Simulation summary

Compound  System  Functional  Remark  log10 of the reverse reaction rate per site in s⁻¹ at unit coverages and 300 °C
the reaction Ni(tmeda)(C2H5)Cl* → Ni(tmeda)Cl* + C2H5* on Al-terminated NiAl(100)  tmeda: tetramethylethylenediamine  harmonic transition-state theory on r²SCAN+rVV10//rev-vdW-DF2  the same calculation in rev-vdW-DF2 missed its lab check on barriers; no saddle, as the path falls straight to the products  -10.4